Formula, Space group, System, Functional, Remark, Result
indium gallium aluminum arsenide (InGa₂AlAs₄), "Pm, #6", "neutral Al-site vacancy, 32-atom cell, from the pure elements", LDA, doubtful: it includes the strain energy of another functional's geometry, E_form 3.67 eV
zirconium platinum selenide (Zr₂Pt₃Se₁₀), "C2/m, #12", "sheet, 1 layer", r2SCAN+rVV10, -, formation enthalpy -0.79 eV atom⁻¹